DFT results

Within DD-r²SCANH with spin-orbit coupling, Na$_3$SbS$_3$ (R3m) is found to have a calculated energy band gap of 4.42 eV. Within r2SCAN, SrNiSb (Pnma) is found to have a calculated energy band gap of 0.00 eV. La$_3$BS$_6$ (Cmc2$_1$) was studied in HSE06, where its calculated energy band gap equals 2.72 eV. Within HSE06, Hg$_2$SCN (P-1) is found to have a calculated energy band gap of 1.15 eV. aragonite-type LaBO$_3$ was studied in r²SCAN+rVV10, where its calculated energy band gap equals 5.32 eV. Within an optimally tuned hybrid with spin-orbit coupling, BaSb$_2$Xe$_5$F$_{22}$ (Fmmm) is found to have a calculated energy band gap of 8.22 eV. Within HSE06, fergusonite-type NdTaO$_4$ (remark: 4f levels left out) is found to have a calculated energy band gap of 5.68 eV. Within r²SCAN+D3, Sb2OF4 (Cm) is found to have a calculated energy band gap of 4.90 eV.